crystal  space group  method  bulk modulus B_0 [GPa]
HfTaNb  I4mm, #107  r²SCAN  145
Zr2Ag3Al2  Cmmm, #65  r²SCAN  104
LaY4Au5  P4/mmm, #123  r²SCAN  90
apatite-type Sr5V3O12Br  -  r²SCAN  56